Relaxed structures from a DFT study of interstitial O near the interface of SiO2 on Si(001)

They can include metastable forms and reference structures, such as a clean host or a free molecule. Learned potentials proposed many of the starting structures, and made any amorphous part.

A periodic cell (H6O87Si166), relaxed in r2SCAN:
259
Lattice="12.1738 0 0 0 12.1738 0 -0.3008 0.1299 29.8115" pbc="T T T"
O 5.929 6.085 0.065
Si 9.324 11.236 0.09
O 3.79 1.388 0.202
Si 2.447 8.947 0.397
Si 2.24 0.922 0.528
O 10.383 10.076 0.455
Si 4.455 5.556 0.625
Si 7.42 6.621 0.638
Si 11.714 7.663 0.612
Si 7.082 10.558 0.618
Si 5.269 1.921 0.686
Si 11.881 3.908 0.717
Si 9.529 3.282 0.866
O 9.835 0.294 0.989
Si 2.304 10.981 1.673
Si 3.494 7.337 1.824
Si 6.089 0.077 1.914
Si 1.089 2.432 1.933
Si 7.175 8.58 1.921
Si 10.874 9.407 1.893
Si 8.362 4.969 1.99
Si 12.086 5.864 1.975
Si 4.797 3.738 2.054
Si 9.624 1.391 2.188
Si 0.479 10.386 3.125
Si 4.154 11.566 3.147
Si 5.303 8.006 3.239
Si 2.894 3.14 3.299
Si 10.185 5.578 3.324
Si 1.75 6.632 3.267
Si 9.015 9.084 3.315
Si 7.778 0.689 3.424
Si 11.543 1.773 3.412
Si 6.613 4.288 3.396
Si 1.11 8.548 4.543
Si 3.511 1.228 4.56
Si 10.773 3.688 4.598
Si 5.968 6.176 4.643
Si 4.731 9.805 4.626
Si 2.342 4.898 4.728
Si 8.409 10.952 4.65
Si 12.058 12.069 4.658
Si 7.158 2.482 4.775
Si 9.637 7.341 4.752
Si 1.705 0.553 5.937
Si 0.399 4.319 5.928
Si 5.3 1.841 6.035
Si 11.517 7.958 6.022
Si 2.917 9.164 5.98
Si 6.573 10.367 6.009
Si 10.222 11.536 6.03
Si 9.021 3.073 6.058
Si 4.187 5.524 6.058
Si 7.789 6.737 6.058
Si 0.809 2.366 7.138
Si 9.556 1.196 7.367
Si 4.899 3.722 7.41
Si 8.477 4.924 7.412
Si -0.047 6.116 7.386
Si 3.579 7.367 7.385
Si 7.206 8.566 7.411
Si 10.87 9.752 7.413
Si 2.33 10.983 7.382
Si 5.946 12.19 7.378
O 1.944 2.918 8.142
Si 7.763 0.626 8.742
Si 11.349 1.808 8.707
Si 6.692 4.311 8.791
Si 10.307 5.535 8.752
Si 1.787 6.715 8.758
Si 5.401 7.952 8.78
Si 9.044 9.15 8.777
Si 0.52 10.392 8.758
Si 4.151 11.591 8.756
Si 3.28 3.21 8.995
Si -0.062 0.07 10.1
Si 7.276 2.471 10.137
Si 10.937 3.693 10.088
Si 9.666 7.318 10.142
Si 1.143 8.55 10.092
Si 4.796 9.786 10.124
Si 8.447 11.007 10.109
Si 3.671 1.244 10.188
Si 2.49 5.005 10.243
Si 6.031 6.126 10.161
Si 1.769 0.693 11.478
Si 5.48 1.855 11.528
Si 9.114 3.119 11.48
Si 0.619 4.283 11.468
Si 7.856 6.705 11.532
Si 11.505 7.939 11.467
Si 2.967 9.154 11.455
Si 6.628 10.413 11.48
Si 10.283 11.641 11.46
Si 4.261 5.58 11.629
Si 9.714 1.309 12.838
Si -0.004 6.108 12.811
Si 7.218 8.573 12.814
Si 10.858 9.783 12.778
Si 2.352 10.988 12.771
Si 1.219 2.502 12.905
Si 4.853 3.664 12.896
Si 8.481 4.881 12.934
Si 3.578 7.414 12.923
Si 6.056 12.227 12.887
Si 9.022 9.223 14.144
Si 0.526 10.342 14.101
Si 7.883 0.759 14.208
Si 11.53 1.919 14.224
Si 10.39 5.532 14.201
Si 5.42 8.024 14.223
Si 4.165 11.572 14.15
Si 3.08 3.029 14.309
Si 6.624 4.248 14.316
Si 1.762 6.712 14.266
Si -0.07 12.171 15.431
Si 6.011 6.186 15.525
Si 9.752 7.423 15.456
Si 8.411 11.081 15.485
Si 10.953 3.728 15.648
Si 2.529 4.907 15.622
Si 1.079 8.563 15.573
Si 4.807 9.822 15.594
Si 3.619 1.119 15.652
Si 7.19 2.413 15.781
Si 7.979 6.611 16.681
Si 1.797 0.123 16.827
Si 2.854 9.375 16.843
Si 6.473 10.96 16.821
Si 10.324 11.461 16.757
Si 8.929 3.575 16.913
Si 0.704 4.339 16.946
Si 11.285 8.484 16.911
Si 5.569 1.078 17.026
Si 4.329 5.587 17.038
O 8.336 5.087 17.165
O 10.787 9.983 17.291
O 2.338 10.84 17.349
O 0.417 5.799 17.609
H 4.816 4.363 17.745
H 10.09 0.179 17.923
O 7.879 7.653 17.934
O 1.271 0.785 18.219
O 1.05 3.374 18.22
O 3.083 8.441 18.185
O 6.906 10.183 18.217
O 9.284 3.119 18.448
O 11.376 7.864 18.42
Si 4.157 7.314 18.672
Si 7.046 8.691 18.841
Si 11.742 6.364 18.861
O 10.4 5.494 19.025
O 5.555 8.085 18.975
Si 1.592 2.111 19.069
Si 4.62 1.372 19.219
O 3.204 2.207 19.256
Si 9.697 4.17 19.621
O 4.351 12.04 19.808
O 3.724 6.731 20.148
O 5.619 2.169 20.219
O 0.468 6.349 20.183
O 7.839 8.814 20.239
O 8.408 4.649 20.439
O 0.798 1.992 20.475
O 10.781 3.444 20.538
H 2.153 11.017 20.57
O 6.068 5.715 20.804
Si 3.48 11.398 21.045
O 10.593 0.888 21.138
O 7.998 1.474 21.063
H 2.418 7.986 21.133
O 8.73 11.15 21.133
Si 11.546 2.208 21.208
Si 4.71 6.362 21.403
Si 6.561 2.043 21.527
Si 7.278 4.934 21.534
Si 9.112 0.453 21.644
Si 8.131 9.708 21.555
Si 0.556 6.939 21.68
O 4.223 10.1 21.665
O 1.746 8.021 21.822
O 6.754 3.526 22.145
O 11.33 7.65 22.05
O 3.358 0.352 22.203
O 5.085 7.706 22.206
O 3.999 5.252 22.335
O 6.732 9.841 22.344
O 9.205 9.039 22.537
O 5.871 1.084 22.648
O 0.765 5.658 22.646
Si 5.243 9.268 22.592
O 11.78 2.64 22.75
O 7.788 5.862 22.761
Si 4.34 1.14 23.21
O 3.897 2.688 23.165
O 9.963 4.563 23.209
Si 10.406 8.234 23.226
O 9.015 0.558 23.258
Si 3.868 4.233 23.587
Si 10.994 3.508 23.871
Si 8.957 5.654 23.861
O 9.758 7.031 24.109
Si 1.066 5.302 24.185
O 11.303 9.147 24.224
O 4.964 9.435 24.188
O 2.446 4.495 24.296
O 11.277 0.226 24.456
Si 9.832 0.935 24.59
O 4.238 0.455 24.682
O 5.032 4.508 24.686
O 10.09 2.52 24.771
O -0.102 4.326 24.756
O 1.131 6.671 25.023
O 1.685 11.992 24.955
O 4.778 7.051 25.124
O 8.369 5.115 25.257
Si 5.415 8.503 25.441
O 7.044 8.481 25.581
Si 0.207 12.155 25.598
Si 11.169 9.381 25.831
Si 3.074 12.276 25.754
O 9.033 0.437 25.878
Si 4.925 5.622 25.858
O 9.571 9.431 26.068
O -0.256 10.752 26.302
O 0.296 1.32 26.549
Si 1.101 7.379 26.473
O 2.244 8.525 26.498
O 11.845 8.136 26.637
Si 8.056 9.257 26.592
O 2.893 1.395 26.723
Si 7.724 5.068 26.73
O 6.262 5.753 26.745
O 3.299 11.006 26.724
O 3.656 5.255 26.769
O 7.426 10.738 26.79
O 4.805 8.971 26.871
O 7.418 3.543 27.157
Si 3.311 9.479 27.249
Si 8.243 12.085 27.161
Si 1.537 1.928 27.444
O 1.725 3.548 27.601
O 1.358 6.207 27.583
O 7.232 1.024 27.734
Si 2.448 5.005 27.804
O 8.711 5.854 27.753
O 8.163 8.461 27.993
O 9.287 11.716 28.339
Si 7.253 2.507 28.377
Si 8.718 7.142 28.771
O 3.008 9.379 28.839
O 1.247 1.208 28.87
H -0.19 4.28 29.121
O 5.867 2.606 29.227
H 5.988 10.468 29.19
O 8.538 2.79 29.312
O 3.117 5.151 29.274
O 10.251 7.399 29.302
O 0.651 8.455 29.8

A periodic cell (H6O87Si166), relaxed in HSE06:
259
Lattice="12.1738 0 0 0 12.1738 0 -0.3008 0.1299 29.8115" pbc="T T T"
O 0.951 8.325 0.018
O 5.959 6.065 0.113
Si 9.352 11.255 0.124
O 3.797 1.37 0.238
Si 2.445 8.948 0.408
O 10.416 10.108 0.502
Si 2.246 0.917 0.559
Si 4.47 5.55 0.636
Si 11.712 7.679 0.644
Si 7.11 10.56 0.64
Si 5.277 1.908 0.704
Si 7.443 6.612 0.677
Si 11.887 3.904 0.757
Si 9.541 3.288 0.919
O 9.849 0.32 1.017
Si 2.307 10.974 1.693
Si 3.497 7.335 1.821
Si 6.096 0.067 1.931
Si 7.182 8.578 1.933
Si 10.896 9.431 1.935
Si 1.097 2.428 1.965
Si 12.081 5.87 1.994
Si 4.8 3.731 2.062
Si 8.394 4.971 2.051
Si 9.638 1.394 2.232
Si 5.297 8.008 3.233
Si 0.504 10.411 3.177
Si 4.156 11.553 3.153
Si 2.902 3.139 3.317
Si 1.747 6.64 3.261
Si 9.019 9.067 3.323
Si 7.78 0.677 3.438
Si 6.614 4.282 3.406
Si 10.23 5.555 3.396
Si 11.563 1.774 3.456
Si 3.523 1.216 4.561
Si 5.954 6.18 4.627
Si 1.109 8.543 4.55
Si 4.729 9.795 4.631
Si 8.406 10.928 4.644
Si 10.854 3.673 4.691
Si 2.342 4.916 4.72
Si 12.106 12.102 4.73
Si 7.168 2.477 4.777
Si 9.636 7.338 4.773
Si 1.761 0.613 6.023
Si 5.304 1.831 6.019
Si 0.498 4.303 6.04
Si 4.173 5.53 6.035
Si 7.757 6.739 6.035
Si 11.513 7.965 6.032
Si 2.91 9.154 5.978
Si 6.572 10.354 6.007
Si 10.223 11.505 6.004
Si 9.029 3.063 6.054
Si 9.589 1.164 7.312
Si 1.103 2.458 7.367
Si 4.731 3.674 7.373
Si 8.363 4.901 7.368
Si 12.089 6.123 7.396
Si 3.551 7.353 7.38
Si 7.193 8.553 7.41
Si 10.868 9.753 7.424
Si 2.335 10.966 7.381
Si 5.949 12.18 7.365
Si 11.397 1.781 8.624
Si 7.78 0.617 8.713
Si 6.556 4.269 8.743
Si 10.197 5.538 8.681
Si 4.146 11.57 8.746
Si 2.922 3.082 8.751
Si 1.745 6.73 8.759
Si 5.378 7.939 8.768
Si 9.036 9.137 8.775
Si 0.516 10.412 8.768
Si 10.582 3.57 9.883
Si 12.067 0.085 10.112
Si 3.516 1.239 10.088
Si 7.114 2.421 10.081
Si 2.478 4.946 10.126
Si 6.026 6.108 10.13
Si 9.656 7.3 10.135
Si 1.133 8.566 10.091
Si 4.782 9.771 10.113
Si 8.423 10.997 10.091
O 11.809 3.724 10.926
Si 5.325 1.83 11.449
Si 8.906 3.064 11.418
Si 2.955 9.151 11.446
Si 10.244 11.634 11.446
Si 1.72 0.693 11.491
Si 4.247 5.528 11.543
Si 7.843 6.69 11.505
Si 11.505 7.929 11.456
Si 6.607 10.403 11.456
Si 0.891 4.367 11.714
Si 6.006 0.06 12.823
Si 9.694 1.327 12.788
Si 7.205 8.561 12.777
Si 10.846 9.777 12.751
Si 2.34 10.985 12.759
Si 4.842 3.647 12.862
Si 8.47 4.864 12.895
Si 0.049 6.182 12.886
Si 3.564 7.375 12.866
Si 1.338 2.483 13.02
Si 7.853 0.765 14.145
Si 9.01 9.207 14.101
Si 0.516 10.335 14.079
Si 4.156 11.569 14.13
Si 11.531 1.932 14.188
Si 10.396 5.506 14.167
Si 5.404 7.999 14.17
Si 6.619 4.232 14.282
Si 1.804 6.753 14.316
Si 3.164 3.015 14.388
Si 9.742 7.405 15.407
Si 8.396 11.079 15.411
Si -0.076 12.17 15.396
Si 6.002 6.174 15.484
Si 4.798 9.805 15.548
Si 10.959 3.719 15.633
Si 2.549 4.916 15.642
Si 1.087 8.594 15.588
Si 3.659 1.094 15.671
Si 7.18 2.393 15.751
Si 7.972 6.598 16.637
Si 10.305 11.45 16.698
Si 1.799 0.126 16.801
Si 2.864 9.397 16.84
Si 6.482 10.932 16.767
Si 8.922 3.563 16.877
Si 0.71 4.339 16.94
Si 11.264 8.472 16.87
Si 5.593 1.034 17.029
Si 4.351 5.598 17.036
O 8.324 5.072 17.104
O 10.743 9.966 17.227
O 2.363 10.864 17.346
O 0.397 5.791 17.601
H 4.845 4.382 17.745
H 10.057 0.157 17.868
O 7.872 7.621 17.902
O 1.244 0.799 18.174
O 1.077 3.379 18.208
O 3.115 8.453 18.168
O 6.933 10.154 18.151
O 9.251 3.118 18.418
O 11.335 7.852 18.378
Si 4.183 7.328 18.661
Si 11.707 6.361 18.837
Si 7.069 8.681 18.807
Si 1.595 2.101 19.045
O 10.376 5.479 18.998
O 5.577 8.092 18.975
Si 4.622 1.326 19.221
O 3.208 2.163 19.23
Si 9.681 4.154 19.595
O 4.338 12.009 19.829
O 3.744 6.737 20.132
O 5.621 2.122 20.216
O 0.413 6.359 20.169
O 7.875 8.827 20.194
O 0.794 1.979 20.447
O 8.412 4.633 20.441
O 10.773 3.416 20.488
H 2.136 11.012 20.612
O 6.088 5.725 20.803
O 10.592 0.88 21.137
O 7.996 1.454 21.091
H 2.419 7.959 21.09
O 8.739 11.144 21.145
Si 3.47 11.386 21.075
Si 11.544 2.199 21.18
Si 4.72 6.358 21.389
Si 6.555 2.023 21.53
Si 7.281 4.92 21.53
Si 8.133 9.698 21.531
Si 9.12 0.442 21.66
Si 0.538 6.969 21.653
O 1.716 8.065 21.737
O 4.207 10.091 21.702
O 6.738 3.515 22.121
O 11.325 7.676 22.055
O 3.362 0.347 22.226
O 5.068 7.692 22.215
O 4.01 5.233 22.299
O 6.723 9.815 22.295
O 9.186 9.023 22.529
O 0.785 5.703 22.626
Si 5.244 9.252 22.596
O 5.866 1.086 22.666
O 11.78 2.65 22.714
O 7.785 5.826 22.773
Si 4.339 1.142 23.228
O 3.895 2.687 23.177
O 9.967 4.559 23.209
Si 10.389 8.235 23.227
O 9.041 0.545 23.274
Si 3.877 4.238 23.566
Si 11.011 3.508 23.849
Si 8.96 5.639 23.867
O 9.748 7.024 24.097
Si 1.08 5.322 24.157
O 11.271 9.149 24.235
O 5.005 9.421 24.195
O 2.459 4.52 24.266
O 11.299 0.23 24.477
Si 9.856 0.936 24.602
O 4.239 0.467 24.703
O -0.079 4.333 24.715
O 5.041 4.527 24.658
O 10.121 2.519 24.76
O 1.145 6.676 25.017
O 1.695 11.993 24.979
O 4.793 7.056 25.158
O 8.396 5.107 25.275
Si 5.432 8.506 25.465
O 7.055 8.493 25.628
Si 0.219 12.148 25.622
Si 11.174 9.37 25.843
Si 3.081 12.28 25.776
O 9.064 0.451 25.9
Si 4.938 5.611 25.855
O 9.585 9.41 26.118
O -0.249 10.741 26.307
Si 1.121 7.373 26.469
O 2.258 8.521 26.507
O 0.31 1.302 26.584
O 11.868 8.127 26.633
Si 8.069 9.264 26.635
Si 7.745 5.069 26.745
O 6.275 5.728 26.738
O 3.302 11.007 26.739
O 2.9 1.39 26.753
O 3.677 5.215 26.761
O 7.463 10.755 26.819
O 4.808 8.985 26.884
O 7.453 3.552 27.199
Si 8.28 12.099 27.188
Si 3.312 9.482 27.262
Si 1.547 1.921 27.473
O 1.736 3.542 27.624
O 1.389 6.197 27.568
O 7.274 1.039 27.76
Si 2.473 4.995 27.803
O 8.714 5.88 27.762
O 8.156 8.474 28.039
Si 7.274 2.514 28.414
O 9.314 11.729 28.372
Si 8.721 7.15 28.798
O 2.998 9.385 28.848
O 1.258 1.214 28.902
O 5.877 2.586 29.246
H -0.191 4.265 29.158
H 6.026 10.476 29.207
O 3.15 5.16 29.265
O 10.245 7.421 29.339
O 8.535 2.81 29.371

A periodic cell (H6O87Si166, charge +1, net moment 1 μB), relaxed in HSE06:
259
Lattice="12.1738 0 0 0 12.1738 0 -0.3008 0.1299 29.8115" pbc="T T T"
O 0.949 8.32 0.024
O 5.956 6.061 0.115
Si 9.356 11.252 0.117
O 3.797 1.371 0.247
Si 2.443 8.945 0.397
Si 2.245 0.922 0.55
O 10.412 10.096 0.499
Si 4.465 5.549 0.625
Si 11.708 7.673 0.637
Si 7.111 10.561 0.63
Si 5.28 1.909 0.697
Si 7.442 6.611 0.669
Si 11.882 3.904 0.751
Si 9.535 3.283 0.915
O 9.859 0.308 1.023
Si 2.306 10.974 1.699
Si 3.496 7.334 1.826
Si 6.097 0.064 1.929
Si 7.179 8.578 1.928
Si 10.891 9.427 1.934
Si 1.091 2.431 1.967
Si 8.391 4.968 2.048
Si 12.08 5.865 2.002
Si 4.797 3.731 2.065
Si 9.637 1.388 2.229
Si 4.157 11.552 3.148
Si 5.297 8.008 3.23
Si 0.502 10.405 3.172
Si 2.901 3.136 3.315
Si 1.745 6.638 3.259
Si 9.015 9.061 3.318
Si 7.779 0.672 3.436
Si 6.612 4.281 3.405
Si 10.225 5.551 3.396
Si 11.558 1.773 3.456
Si 3.526 1.213 4.565
Si 5.951 6.178 4.63
Si 1.109 8.542 4.557
Si 4.729 9.793 4.633
Si 8.407 10.923 4.645
Si 10.851 3.67 4.697
Si 2.337 4.911 4.725
Si 12.105 12.099 4.729
Si 7.168 2.472 4.776
Si 9.633 7.335 4.775
Si 1.758 0.611 6.022
Si 5.303 1.832 6.02
Si 0.494 4.303 6.043
Si 4.17 5.528 6.036
Si 7.754 6.738 6.035
Si 11.509 7.963 6.032
Si 2.911 9.155 5.979
Si 6.571 10.353 6.006
Si 10.221 11.504 6.002
Si 9.024 3.062 6.056
Si 9.586 1.162 7.313
Si 1.101 2.455 7.371
Si 4.729 3.671 7.379
Si 8.36 4.9 7.37
Si 12.085 6.124 7.402
Si 3.549 7.352 7.383
Si 7.191 8.553 7.413
Si 10.868 9.753 7.426
Si 2.336 10.966 7.385
Si 5.95 12.18 7.368
Si 11.391 1.781 8.623
Si 7.777 0.619 8.715
Si 6.555 4.27 8.745
Si 10.193 5.538 8.682
Si 4.145 11.573 8.747
Si 2.919 3.081 8.754
Si 1.744 6.729 8.761
Si 5.378 7.937 8.77
Si 9.036 9.138 8.775
Si 0.514 10.414 8.769
Si 10.58 3.57 9.885
Si 12.068 0.087 10.112
Si 3.518 1.24 10.094
Si 7.115 2.424 10.085
Si 2.479 4.946 10.128
Si 6.028 6.108 10.132
Si 9.656 7.302 10.134
Si 1.134 8.566 10.091
Si 4.783 9.772 10.114
Si 8.425 10.998 10.091
O 11.816 3.725 10.914
Si 8.906 3.067 11.423
Si 2.955 9.152 11.448
Si 10.243 11.638 11.446
Si 1.718 0.696 11.494
Si 5.325 1.834 11.452
Si 4.25 5.528 11.544
Si 7.845 6.692 11.507
Si 11.506 7.93 11.455
Si 6.606 10.407 11.457
Si 0.891 4.368 11.714
Si 10.848 9.78 12.745
Si 6.009 0.063 12.825
Si 9.695 1.329 12.79
Si 7.205 8.563 12.775
Si 2.341 10.987 12.758
Si 4.844 3.65 12.867
Si 8.471 4.867 12.897
Si 0.05 6.185 12.884
Si 3.567 7.374 12.864
Si 1.339 2.486 13.022
Si 7.853 0.77 14.148
Si 9.012 9.213 14.101
Si 0.513 10.338 14.081
Si 4.154 11.572 14.131
Si 11.53 1.938 14.189
Si 10.399 5.508 14.169
Si 5.405 8.001 14.174
Si 6.622 4.235 14.286
Si 1.806 6.752 14.317
Si 3.165 3.017 14.391
Si 9.743 7.41 15.399
Si 8.396 11.082 15.41
Si -0.076 12.175 15.394
Si 6.002 6.175 15.485
Si 4.799 9.809 15.545
Si 10.961 3.723 15.636
Si 2.553 4.918 15.645
Si 1.087 8.594 15.581
Si 3.662 1.096 15.673
Si 7.181 2.397 15.756
Si 7.975 6.604 16.64
Si 10.305 11.457 16.701
Si 1.798 0.131 16.802
Si 2.863 9.397 16.844
Si 6.482 10.938 16.771
Si 8.925 3.567 16.881
Si 0.712 4.344 16.946
Si 11.263 8.475 16.874
Si 5.593 1.038 17.035
Si 4.354 5.599 17.041
O 8.328 5.077 17.097
O 10.749 9.971 17.219
O 2.361 10.865 17.34
O 0.398 5.799 17.598
H 4.849 4.377 17.738
H 10.057 0.161 17.872
O 7.877 7.63 17.898
O 6.934 10.158 18.15
O 1.242 0.806 18.17
O 1.078 3.383 18.21
O 3.115 8.451 18.164
O 9.255 3.123 18.418
O 11.332 7.854 18.376
Si 4.183 7.329 18.667
Si 11.711 6.364 18.841
Si 7.071 8.685 18.81
Si 1.594 2.104 19.048
O 10.382 5.479 18.997
O 5.578 8.095 18.965
Si 4.62 1.327 19.229
O 3.208 2.166 19.225
Si 9.686 4.157 19.6
O 4.334 12.008 19.826
O 3.746 6.74 20.134
O 5.621 2.123 20.217
O 0.424 6.371 20.166
O 7.874 8.829 20.195
O 0.795 1.978 20.448
O 8.413 4.636 20.438
O 10.779 3.416 20.488
H 2.136 11.008 20.612
O 6.089 5.726 20.8
O 10.593 0.879 21.134
O 7.997 1.455 21.086
H 2.421 7.982 21.11
O 8.739 11.144 21.144
Si 3.469 11.383 21.077
Si 11.545 2.197 21.183
Si 4.723 6.357 21.392
Si 6.558 2.024 21.531
Si 7.283 4.921 21.529
Si 8.134 9.7 21.534
Si 9.12 0.443 21.658
Si 0.542 6.973 21.656
O 4.208 10.088 21.699
O 1.714 8.073 21.753
O 6.741 3.516 22.119
O 11.323 7.671 22.052
O 3.365 0.346 22.225
O 5.071 7.692 22.217
O 4.013 5.231 22.3
O 6.724 9.816 22.297
O 9.187 9.023 22.53
O 0.789 5.701 22.622
Si 5.245 9.252 22.596
O 5.869 1.086 22.666
O 11.781 2.647 22.716
O 7.787 5.828 22.77
Si 4.342 1.141 23.228
O 3.895 2.685 23.176
O 9.968 4.557 23.207
Si 10.39 8.233 23.226
O 9.04 0.549 23.271
Si 3.878 4.236 23.567
Si 11.011 3.507 23.85
Si 8.962 5.639 23.863
O 9.75 7.023 24.098
Si 1.081 5.32 24.154
O 11.274 9.147 24.233
O 5.004 9.421 24.196
O 2.461 4.52 24.268
O 11.295 0.227 24.476
Si 9.854 0.938 24.599
O 4.24 0.466 24.703
O -0.078 4.333 24.714
O 5.041 4.524 24.66
O 10.122 2.52 24.763
O 1.145 6.674 25.015
O 1.694 11.994 24.977
O 4.793 7.055 25.161
O 8.396 5.106 25.271
Si 5.431 8.505 25.464
O 7.054 8.49 25.628
Si 0.218 12.146 25.618
Si 11.175 9.369 25.84
Si 3.081 12.281 25.773
O 9.059 0.453 25.898
Si 4.939 5.609 25.854
O 9.587 9.411 26.117
O -0.247 10.739 26.306
Si 1.119 7.373 26.464
O 2.256 8.521 26.506
O 0.307 1.3 26.584
O 11.867 8.127 26.634
Si 8.071 9.261 26.63
Si 7.745 5.063 26.738
O 6.275 5.722 26.741
O 3.299 11.01 26.742
O 2.9 1.391 26.753
O 3.679 5.214 26.765
O 7.463 10.75 26.825
O 4.808 8.986 26.884
O 7.456 3.545 27.193
Si 8.28 12.096 27.183
Si 3.312 9.483 27.254
Si 1.544 1.923 27.464
O 1.731 3.543 27.624
O 1.388 6.2 27.569
O 7.271 1.03 27.766
Si 2.469 4.995 27.796
O 8.715 5.869 27.763
O 8.161 8.47 28.037
Si 7.273 2.509 28.406
O 9.319 11.732 28.37
Si 8.721 7.143 28.787
O 2.997 9.384 28.846
O 1.257 1.22 28.9
O 5.877 2.588 29.244
H -0.186 4.265 29.156
H 6.021 10.475 29.203
O 3.141 5.159 29.267
O 10.244 7.408 29.341
O 8.531 2.804 29.371
